{"formula": "GaN(0001) with 3.8 × 10¹⁴ HCl/cm² adsorbed on an initial termination of 75% Ga–OH and 25% Ga–H2O", "case": "1.05 nm² cell", "xc": "RPBE//r2SCAN+rVV10", "remark": "a rebuilt layer, which a real surface needn't reach; the polar slab has an unscreened field; the starting surface has a lower form", "shift of the vacuum level from the unmodified surface (against the potential deep in the slab) [eV]": 0.33}
{"formula": "initially bare rutile TiO2(110), after replacing 7.8 O per nm² by S", "case": "1.15 nm² cell", "xc": "rev-vdW-DF2//r2SCAN+rVV10", "remark": "sensitive to the slab's thickness", "shift of the vacuum level from the unmodified surface (against the potential deep in the slab) [eV]": 0.47}